Calculated properties

Crystal, Space group, Functional, Result
Al3Ga2Mg3, P63/mmc, r²SCAN, average Bader charge of Mg 1.50 e; average Bader charge of Ga -1.87 e; average Bader charge of Al -0.25 e
AgYGe, P-62m, r²SCAN, resistivity–mean free path product along the worst axis 241 ×10⁻¹⁶ Ω m²
NpSrRa2O6, P21/c, HSE06, computed electronic band gap 4.36 eV
ThCe2K3S6, C2/m, r²SCAN+rVV10, formation energy -2.08 eV/atom